First-principles data

When the reaction Si-H + HBr → Si-Br + H2 of one molecule with one Si-H bond in a-SiCN:H (21 at.% H, Si46N32C26H28) (at one 1.5 Å bond picked as typical, with the attacked Si bonded to H at 1.50, C at 1.82, C at 1.84 and C at 1.88 Å, and the leaving H to 1 Si, in the product) is calculated with r²SCAN+rVV10 (remark: the glass is a bond-switching model), the interatomic distance from the attacked Si center to the Br of the reacting molecule is 2.29 Å.